Ta₂AlC MAX phase (P6₃/mmc) by revPBE+D3 (remark: the same as without the splitting, since it is a metal in revPBE+D3) → highest phonon at Γ with LO-TO splitting 686 cm⁻¹
alpha-Mg by vdW-DF2 (remark: the same as without the splitting, since it has no polar mode) → highest phonon at Γ with LO-TO splitting 232 cm⁻¹
ZrSnS₃ (Pnma) by r²SCAN → highest phonon at Γ with LO-TO splitting 334 cm⁻¹
hexagonal CdSe by PBEsol → highest phonon at Γ with LO-TO splitting 199 cm⁻¹; vs measured: zone-centre LO phonon = 210 cm⁻¹ (hexagonal, 298 K)
Ti₂InC MAX phase by PBEsol (remark: the same as without the splitting, since it is a metal in PBEsol) → highest phonon at Γ with LO-TO splitting 651 cm⁻¹
Li2ZrF6 (P-31m) by BLYP → highest phonon at Γ with LO-TO splitting 591 cm⁻¹
pyrochlore La₂Hf₂O₇ (Fd3̄m) by PBE+D3 → highest phonon at Γ with LO-TO splitting 742 cm⁻¹
B1 NaBr by revPBE+D3 → highest phonon at Γ with LO-TO splitting 216 cm⁻¹, LO phonon at Γ 216 cm⁻¹; vs measured: zone-centre LO phonon = 209 cm⁻¹ (infrared reflectivity oscillator fit)
cubic SrTiO3 (Pm-3m) by HSE06 → highest phonon at Γ with LO-TO splitting 782 cm⁻¹
BiTeI (P3m1) by r²SCAN+rVV10 → highest phonon at Γ with LO-TO splitting 156 cm⁻¹
NiWO₄ (P2/c) by r²SCAN+D4 (remark: with HSE06's ε∞) → highest phonon at Γ with LO-TO splitting 901 cm⁻¹
Rb₂ZrF₆ (P3̄m1) by HSE06 → highest phonon at Γ with LO-TO splitting 579 cm⁻¹
rock-salt AgF (Fm3̄m) by revPBE+D3 (remark: the same as without the splitting, since it is a metal in revPBE+D3) → highest phonon at Γ with LO-TO splitting 178 cm⁻¹; vs measured: zone-centre LO phonon = 9.6 THz (NaCl structure)
rutile SnO₂ by PBEsol, harmonic, on the crystal relaxed again in that → highest phonon at Γ with LO-TO splitting 733 cm⁻¹
wurtzite CdS (P63mc) by revPBE+D3 → highest phonon at Γ with LO-TO splitting 299 cm⁻¹; vs measured: zone-centre LO phonon = 38 meV, or 306 cm⁻¹ (approximate value)
T′-Nd₂CuO₄ by PBE0 → highest phonon at Γ with LO-TO splitting 616 cm⁻¹
Ba₂CuTeO₆ (C2/m) by LDA → highest phonon at Γ with LO-TO splitting 681 cm⁻¹
cubic SrF2 (Fm-3m) by HSE06 → highest phonon at Γ with LO-TO splitting 382 cm⁻¹, LO phonon at Γ 382 cm⁻¹; vs measured: zone-centre LO phonon = 389 cm⁻¹
NaCl-type TmTe, 4f electrons not frozen in the core by PBE (remark: the same as without the splitting, since it is a metal in PBE) → highest phonon at Γ with LO-TO splitting 119 cm⁻¹; vs measured: zone-centre LO phonon = 146 cm⁻¹ (IR reflectivity)
Cs₂AgBiBr₆ double perovskite by revPBE → highest phonon at Γ with LO-TO splitting 150 cm⁻¹
rock-salt NbC (Fm-3m) by revPBE+D3 (remark: the same as without the splitting, since it is a metal in revPBE+D3) → highest phonon at Γ with LO-TO splitting 556 cm⁻¹
SiP₂O₇ (Pa3̄) by r²SCAN+D4 → highest phonon at Γ with LO-TO splitting 1368 cm⁻¹
2H-WSe₂ by LDA → highest phonon at Γ with LO-TO splitting 310 cm⁻¹
rock-salt RbI (Fm-3m) by r²SCAN0 → highest phonon at Γ with LO-TO splitting 102 cm⁻¹, LO phonon at Γ 102 cm⁻¹; vs measured: zone-centre LO phonon = 106 cm⁻¹ (at 77 or 295 K)
delafossite LaCuO₂ by PBEsol → highest phonon at Γ with LO-TO splitting 695 cm⁻¹
rock-salt MnO (Fm3̄m) by revPBE+D3 (remark: D3 may have made this false) → highest phonon at Γ with LO-TO splitting 431 cm⁻¹, LO phonon at Γ 431 cm⁻¹; vs measured: zone-centre LO phonon = 552 cm⁻¹ (infrared reflectivity oscillator fit)
spinel HgCr₂S₄ by optB88-vdW (remark: the same as without the splitting, since it is a metal in optB88-vdW) → highest phonon at Γ with LO-TO splitting 370 cm⁻¹
rock-salt EuSe by r²SCAN+D4 (remark: the same as without the splitting, since it is a metal in r²SCAN+D4) → highest phonon at Γ with LO-TO splitting 137 cm⁻¹; vs measured: zone-centre LO phonon = 176 cm⁻¹ (cubic, 4.2 K, Raman scattering)
1T-SnS₂ by r²SCAN+rVV10, harmonic → highest phonon at Γ with LO-TO splitting 359 cm⁻¹
fluorite-type SrCl₂ (Fm3̄m) by r²SCAN+D4 → highest phonon at Γ with LO-TO splitting 230 cm⁻¹, LO phonon at Γ 230 cm⁻¹; vs measured: zone-centre LO phonon = 243 cm⁻¹ (fluorite)
alpha-GaTe by r²SCAN+rVV10 → highest phonon at Γ with LO-TO splitting 285 cm⁻¹
double perovskite Cs₂NaFeCl₆ by PBE0 → highest phonon at Γ with LO-TO splitting 293 cm⁻¹